DFT results

the gas-phase dissociation ZrCl⁻ → Zr⁻ + Cl
functional: ωB97M-V//ωB97X-D3(BJ)
remark: not checked against measurements; an atom's spin-orbit lowering may be too small
E_diss at 0 K: 5.48 eV